TiFeC (space group P-62m, no. 189) by DFT-r2SCAN -> nearest-neighbour bond length d(Fe–C) 2.06 angstrom, nearest-neighbour bond length d(Ti–C) 2.30 angstrom
Ni15Ge4Si (space group P4/mmm, no. 123) by DFT-r2SCAN -> first-neighbor distance r(Ni–Ni) 2.44 angstrom, nearest-neighbour bond length d(Ni–Si) 2.44 angstrom, nearest-neighbour bond length d(Ni–Ge) 2.49 angstrom
Zr2NiPt (space group Amm2, no. 38) by DFT-r2SCAN -> nearest-neighbour bond length d(Zr–Ni) 2.71 angstrom, nearest-neighbour bond length d(Ni–Pt) 2.74 angstrom
Rb4KPu3O12 (space group Im-3m, no. 229) by DFT-r2SCAN -> nearest-neighbour bond length d(Pu–O) 1.83 angstrom, nearest-neighbour bond length d(K–O) 2.54 angstrom, nearest-neighbour bond length d(Rb–O) 3.09 angstrom